Simulation summary

brookite TiO2 [Pbca], (010) surface, 13.9 Å film
functional: Buckingham (force field)
surface energy per unit area: 2.18 J m-2
measured: TiO2 (brookite, Pbca): mean surface energy = 1 J/m² (calorimetry)

(010)-oriented Al3P2As surface [Imm2], slab thickness = 11.8 Å
functional: r2SCAN meta-GGA
electron affinity χ: 4.35 eV

(010)-oriented Sb2SeTe2 surface [Pm], slab thickness = 6.3 Å
functional: rSCAN
remark: doubtful: it includes the strain energy of another functional's geometry
surface energy per unit area: 0.36 J m-2

Ge5SiN8 [I-4], neutral N self-interstitial (N_{i}), periodic cell with 28 atoms
functional: HSE06@PBE
remark: doubtful
calculated largest energy gap near the Fermi level: 1.470 eV